First-principles data

formula & space group & case & functional & remark & result & experiment \\
\hline
nickel oxide (NiO) & No. 166 & - & AM05 & - & magnetic moment 0.00 μB per atom & - \\
Li2SbNbO6 & No. 148 & - & PBEsol & - & hole mass (harmonic mean over directions) 2.173 m_e & - \\
Pb2BeS2Se & No. 156 & cell parameters taken from BeCd2S2Se & PBEsol & doubtful: the gap is so narrow that the bands may be crossed or inverted & calculated band gap 0.02 eV & - \\
gallium phosphide (GaP) & - & cell parameters taken from AlP & PBE+D3 & - & calculated band gap 1.63 eV & unstrained GaP (zinc blende, F-43m): band gap 2.26 eV (indirect) \\
Sb2Ge3O9 & - & sheet, uniaxial strain of +1% in the sheet plane, transverse to the shortest primitive vector & LDA & - & electron effective mass 5.48 electron masses & - \\
rutile FeF2 & P42/mnm & - & r2SCAN0 & - & calculated band gap 4.75 eV & - \\
yttrium cadmium bismuth oxide (YCd4BiO4) & No. 123 & - & PBE & - & elastic constant C44 26.70 GPa & - \\
MgSnGe2N4 & No. 8 & - & PBEsol & - & electron effective mass 0.56 electron masses & - \\